Simulation summary

Within rev-vdW-DF2, the reaction PO* → O* + P* on Ir(211) is found to have a transition-state O–P bond length for the bond being broken of 2.08 Å, a transition-state imaginary-mode wavenumber with immobile slab atoms, sign dropped of 216 cm⁻¹, a q_ads(TS), net Bader charge of -0.36 e and a ZPVE correction to the forward barrier height of -0.03 eV.
the splitting of surface-bound PO into adsorbed oxygen and phosphorus atoms on Al/Sc-terminated Al₃Sc(111) was studied in rev-vdW-DF2 (remark: the saddle has no imaginary mode on a rigid slab), where its transition-state O–P bond length for the bond being broken equals 1.96 Å, its q_ads(TS), net Bader charge equals -2.25 e and its ZPVE correction to the forward barrier height equals -0.03 eV.
Within rev-vdW-DF2, PO* → O* + P* on Si-terminated NbSi₂(101̄2) is found to have a transition-state O–P bond length for the bond being broken of 2.25 Å, a transition-state imaginary-mode wavenumber with immobile slab atoms, sign dropped of 184 cm⁻¹, a q_ads(TS), net Bader charge of -1.83 e and a ZPVE correction to the forward barrier height of -0.02 eV.